Computed values

Formula; Space group; Functional; Result
Br5 Cu1 Hg1 Zn1; C222, No. 21; r2SCAN+rVV10; "density 5.36 g/cm³; cohesive energy 2.39 eV/atom"
Nb4 O7 Ta6; P4/mmm, No. 123; DFT (PBEsol); "density 11.72 g/cm³; energy above competing phases 24 meV/atom; states at Fermi level 0.38 per eV per atom"
Al14 Ga4 Li1 Mg1 Sc2 Zn2; P4mm, No. 99; r2SCAN meta-GGA; net moment 0.00 μB per atom
Bi6 O12 U1(10-10) slab; R-3, No. 148; r2SCAN meta-GGA; surface energy 0.29 J/m²
P1 Sc2 Se1; P4/mmm, No. 123; r2SCAN meta-GGA; net moment 0.00 μB per atom
Hf2 O21 Ta2 Zr6(100) slab; Ima2, No. 46; r2SCAN meta-GGA; ionization potential 9.55 eV
Lu2 S4 Zn1; Fd-3m, No. 227; r2SCAN+rVV10 with independent particles and HSE06's gap, at long wavelengths; "long-wave birefringence by independent particles 0.000; long-wave refractive index by independent particles 2.42"
Cu3 Ga2 O6 Rh1; P6_3/mcm, No. 193; r2SCAN+U; "density 6.54 g/cm³; energy above competing phases -13 meV/atom"